Computed values

Within MACE-MPA-0 (machine-learned potential), a neutral palladium-site vacancy (next to 10 Cu and 2 Pd) in Pd3Cu5 in Cmmm (32-atom cell, Cu-rich) is found to have an E_form of 1.19 eV.
A (100) slab of YMnPdSi2 (about 8 Å thick, with Cu for the outermost Mn) was studied in DFT (LDA), where its density of electronic states g(E) within roughly 0.2 eV on either side of the Fermi level equals 0.688 states/eV per atom, its spin polarisation in the vicinity of the Fermi level equals -2.47 % and its maximum local spin moment equals 2.369 Bohr magnetons.